{"formula": "Tl-Bi compound TlBi", "sg": "P2_1/m, #11", "xc": "r²SCAN+rVV10", "magnetic moment per atom [μB/atom]": 0.0}
{"formula": "LiFeF4", "sg": "P21/c", "xc": "r²SCAN+U", "magnetic moment per atom [μB/atom]": 0.0}